DFT results

Calculations on Fe4NbB2(100) surface in Cmmm, no. 65 (6.7 Å film) with DFT-HSE06 (remark: doubtful) yield a work function of 4.46 eV.

Calculations on Co5Fe2Ge(100) surface in Pbam, no. 55 (12.2 Å film) with DFT-PBEsol yield a work function of 4.31 eV.

With DFT-r2SCAN, we obtain for WTa11(010) surface in Cmmm, no. 65 (13.9 Å film) a work function of 4.82 eV.

With HSE03, we obtain for PtCaBa(100) surface in P4/nmm, no. 129 (4.7 Å film) a work function of 2.26 eV.